Calculated properties

When TaAgCu₂ (space group #225) is calculated with PBEsol, the mean density of states in a window of roughly ±0.2 eV centred on E_F is 0.383 states/eV per atom, the average electron speed at the Fermi level is 4.555 10⁵ m/s, the isotropic shear modulus μ (Hill approximation) is 63.10 GPa, the E_VRH is 170.0 GPa, the Drude plasma energy ħω_p averaged over directions is 4.017 eV and the direction-averaged resistivity scaling figure of merit (ρ_0λ) is 14.97 10⁻¹⁶ Ω m².
When Co₂Pd₅Pt (space group #139) is calculated with EAM (force field), the mean atomic volume is 13.9 Å³/atom.
When BaNiZnF₆ (space group #149) is calculated with PBEsol+U (remark: without LO-TO splitting), the top zone-centre optical mode is 451 cm⁻¹.
We ran LAK on CsBa2O6At (space group R-3) and found that its calculated bandgap energy is 1.85 eV.
When MgPd₂Zn (space group #65) is calculated with r2SCAN, the calculated bandgap energy is 0.00 eV.
We ran PBEsol on Zr₂VC₃ (space group #123) (on the lattice of Ta2VC3) and found that its mean density of states in a window of roughly ±0.4 eV centred on E_F is 0.338 states/eV per atom.
We ran PBEsol on Sc₄Sb₃S (space group #65) and found that its lowest zone-centre optic mode frequency (negative when imaginary) is 75.57 cm⁻¹.
We ran PET-OMat-S (machine-learned potential) on Sr2LaNi (space group P4mm) and found that its lowest zone-centre optic mode frequency (negative when imaginary) is 36.92 cm⁻¹.
When ZrRhBi (space group #216) (+1% biaxial strain in the (001) plane) is calculated with r2SCAN, the mean atomic volume is 22.2 Å³/atom.
When CsZnSb (space group #187) is calculated with TASK (remark: doubtful), the hole effective mass (harmonic mean over directions) is 0.149 mₑ.
We ran PBEsol on Zr₂CoNi (space group #11) (at 8 GPa) and found that its mean density of states in a window of roughly ±0.2 eV centred on E_F is 0.781 states/eV per atom.
When CoPt2Pd (space group P4/mmm) is calculated with HSE06, the bulk modulus K is 203 GPa.
When Nb₃Se₂Te₄ (space group #156) (at 1 GPa) is calculated with LDA, the mean density of states in a window of roughly ±0.2 eV centred on E_F is 0.982 states/eV per atom.
When Zr2Sn (space group P63/mmc) is calculated with MS0, the calculated bandgap energy is 0.00 eV.
We ran MACE-MPA-0 (machine-learned potential) on Mn₂CoSn (space group #216) (-1% biaxial strain in the (111) plane) (remark: without LO-TO splitting) and found that its top zone-centre optical mode is 217 cm⁻¹.
When Lu2Ti2O7 (space group C2/m) (+3% uniaxial strain along [001], other dimensions held) is calculated with r2SCAN (remark: without LO-TO splitting), the top zone-centre optical mode is 829 cm⁻¹.
When PdIrGeSi (space group P4mm) is calculated with r2SCAN, the enthalpy of formation is -0.20 eV/atom.
We ran mBEEF on Sr2SiAl7 (space group P-4m2) and found that its enthalpy of formation is -0.25 eV/atom.
When SrGaInS₄ (space group #125) is calculated with HSE06+BSE, the 589 nm refractive index with excitonic contributions included is 2.484.
When TiMo₅RuAg (space group #25) is calculated with PBEsol, the lowest zone-centre optic mode frequency (negative when imaginary) is 97.06 cm⁻¹.
When NaLiAg₂HfS₄ (space group #111) (+2% biaxial strain in the (001) plane) is calculated with r2SCAN, the a-axis lattice constant is 6.168 Å, the c is 6.040 Å, the theoretical density is 3.992 g/cm^3, the ⟨d_NN⟩ is 2.514 Å, the minimum distance from Hf to its nearest neighbors is 2.396 Å and the first-shell Hf bond distance (max.) is 2.396 Å.
When BaCdCu (space group #187) is calculated with PET-OMat-S (machine-learned potential), the lowest zone-centre optic mode frequency (negative when imaginary) is 70.26 cm⁻¹.
We ran HSE06 on Co₃PtAl₄ (space group #146) (remark: doubtful) and found that its enthalpy of formation is -0.65 eV/atom.
We ran HSE06 on MnFe₂Pt (space group #166) (remark: not the ground state) and found that its magnetization M is 2.68 Bohr magnetons per atom.
We ran PET-MAD-S 1.6+D3(BJ) (machine-learned potential) on In3GaSb4 (space group Amm2) and found that its enthalpy of formation is -0.19 eV/atom.
We ran HSE06 on Y₂MoWO₈ (space group #5) and found that its maximum spin magnetic moment on a single atom is 1.144 μ_B.
We ran HISS on LaIn₂BiTe₄ (space group #10) (+3.6% biaxial strain in the (001) plane) and found that its mean atomic volume is 37.1 Å³/atom.
When CuPbBi (space group #216) is calculated with optB88-vdW, the mean atomic volume is 26.4 Å³/atom.
We ran PBEsol on silver carbonate (space group #11) (at 5 GPa) and found that its lowest zone-centre optic mode frequency (negative when imaginary) is 18.38 cm⁻¹.
We ran revTPSS on Li3PSe4 (space group P-43m) and found that its enthalpy of formation is -0.83 eV/atom.
We ran r2SCAN on TiNb₃ (space group #71) and found that its theoretical density is 7.630 g/cm^3, its ⟨d_NN⟩ is 2.772 Å, its a-axis lattice constant is 3.297 Å, its b is 4.760 Å, its c is 9.058 Å and its average distance from the Nb site to its first coordination shell is 2.989 Å.
We ran r2SCAN on CuAg₃ (space group #221) and found that its λ_e-ph is 0.170 and its electron mean free path at 300 K is 35.69 nm.